Simulation summary

crystal  space group  system  functional  remark  result
nickel zinc carbide (Ni₃ZnC)  Pm3̄m, no. 221  Si incorporated on the C sublattice, on 1 of 8 sublattice sites  GGA-PBEsol  -  D(E) averaged from about 0.4 eV below to about 0.4 eV above EF 0.535 states/eV per atom
lanthanum copper phosphide (LaCu₄P₃)  P4/mmm, no. 123  -  WC  -  D(E) averaged from about 0.4 eV below to about 0.4 eV above EF 0.349 states/eV per atom
Y2PdIn8  P4/mmm  Ag substituting for In (site 1 of 3), 1 in 24  r²SCAN  -  D(E) averaged from about 0.4 eV below to about 0.4 eV above EF 0.343 states/eV per atom
ZrGe  Pnma  Al substituting for Ge, 1 in 16  HSE  -  D(E) averaged from about 0.4 eV below to about 0.4 eV above EF 0.266 states/eV per atom
Hf3S2SeTe3  P31m  neutral Se-on-Te antisite, 27-atom cell  rVV10  -  D(E) averaged from about 0.4 eV below to about 0.4 eV above EF 0.219 states/eV per atom
Ba-La-Zn compound BaLa₂Zn₃  P4/mmm, no. 123  -  BEEF-vdW  -  D(E) averaged from about 0.4 eV below to about 0.4 eV above EF 0.951 states/eV per atom
tantalum titanium carbide (Ta₅Ti₃C₈)  C222, no. 21  W incorporated on the Ti sublattice (site 2 of 2), on 1 of 6 sublattice sites  r2SCAN+D3(BJ)-ATM+SOC  -  D(E) averaged from about 0.4 eV below to about 0.4 eV above EF 0.301 states/eV per atom
mitrofanovite Pt₃Te₄  R3̄m, no. 166  -  r²SCAN  -  D(E) averaged from about 0.4 eV below to about 0.4 eV above EF 0.316 states/eV per atom
platinum indium sulfide (Pt₂InS₃)  P3̄m1, no. 164  -  HSE  -  D(E) averaged from about 0.4 eV below to about 0.4 eV above EF 0.213 states/eV per atom
MoSe₂TaTe₂  P3m1, no. 156  As incorporated on the Te sublattice (site 1 of 4), on 1 of 12 sublattice sites  HSE  -  D(E) averaged from about 0.4 eV below to about 0.4 eV above EF 0.299 states/eV per atom; spin polarization near the Fermi level -23.60 %
Al₄CN₃Zr₈  P3̄m1, no. 164  F incorporated on the N sublattice (site 2 of 2), on 1 of 9 sublattice sites  GGA-PBEsol  -  D(E) averaged from about 0.4 eV below to about 0.4 eV above EF 0.424 states/eV per atom
GeHf₃N₂  P6₃/mmc, no. 194  Sb incorporated on the Ge sublattice, dopant: Sb, 16.7%  GGA-PBEsol  -  D(E) averaged from about 0.4 eV below to about 0.4 eV above EF 0.312 states/eV per atom
Cu₂GeNiS₄  Fmm2, no. 42  -  r²SCAN  -  D(E) averaged from about 0.4 eV below to about 0.4 eV above EF 0.467 states/eV per atom; spin polarization near the Fermi level -35.14 %
Sr-Zn compound Sr₄Zn  I4/mmm, no. 139  Li incorporated on the Zn sublattice, on 1 of 5 sublattice sites  AM05  -  D(E) averaged from about 0.4 eV below to about 0.4 eV above EF 0.931 states/eV per atom
Pt-Pd-Ga compound Pt₁₂Pd₃Ga  P4/mmm, no. 123  neutral Pt-site vacancy (site 2 of 5), 32-site supercell  GGA-PBEsol  -  D(E) averaged from about 0.4 eV below to about 0.4 eV above EF 1.241 states/eV per atom
BiSc₁₅Se₄Te₄  P1, no. 1  -  optB86b-vdW  -  D(E) averaged from about 0.4 eV below to about 0.4 eV above EF 0.948 states/eV per atom
La-Zr-Ir compound LaZr₂Ir₂  I4/mmm, no. 139  neutral Zr-site vacancy, 25-site supercell  r2SCAN+SOC  -  D(E) averaged from about 0.4 eV below to about 0.4 eV above EF 0.775 states/eV per atom
TiMo3  Cmmm  neutral Ti vacancy, 36-atom cell  GGA-PBEsol  -  D(E) averaged from about 0.4 eV below to about 0.4 eV above EF 0.850 states/eV per atom
scandium carbide (Sc₂C)  P3̄m1, no. 164  Ag incorporated on the Sc sublattice, dopant: Ag, 25%  LDA  -  D(E) averaged from about 0.4 eV below to about 0.4 eV above EF 0.760 states/eV per atom
zirconium gallium carbide (Zr₄GaC₃)  P6₃/mmc, no. 194  neutral Zr-site vacancy (3-fold site), 48-site supercell  HISS  -  D(E) averaged from about 0.4 eV below to about 0.4 eV above EF 0.182 states/eV per atom
PtGaSi  F-43m  neutral Ga vacancy, 48-atom cell  GGA-PBEsol  doubtful  D(E) averaged from about 0.4 eV below to about 0.4 eV above EF 0.406 states/eV per atom
GdCu2  Fd-3m  -  PBEsol+SOC  -  D(E) averaged from about 0.4 eV below to about 0.4 eV above EF 1.154 states/eV per atom; largest single-site spin moment (m_max) 6.824 μ_B; max. abs. orbital moment on a single atom 0.070 μ_B
A15 AuTa₃  -  -  HSE12s  -  D(E) averaged from about 0.4 eV below to about 0.4 eV above EF 0.922 states/eV per atom
tantalum tungsten nitride (Ta₃W₄N₇)  P6̄m2, no. 187  Sn incorporated on the W sublattice (site 1 of 2), dopant: Sn, 25%  v2-sregTM  -  D(E) averaged from about 0.4 eV below to about 0.4 eV above EF 0.299 states/eV per atom